DFT results

When a zero-bias junction of FE Hf₀.₅Zr₀.₅O₂(001) (Pca2_1) with Ti-terminated TiN(111) on both sides (8 cation planes thick, ordered alloy, rock-salt TiN strained to fit the film, abrupt single-domain model, polarization counted from cubic fluorite, polarized from bottom to top, with one O vacancy between cation planes 3 and 4 from the bottom, on a site that is fourfold in the bulk, one per 79 Å², neutral cell) is calculated with RPBE on r2SCAN+rVV10 geometries (remark: not checked against measurements; the film became distorted at an interface), the vacancy formation energy E_f (O₂ reference at 0 K, no correction) is 5.49 eV.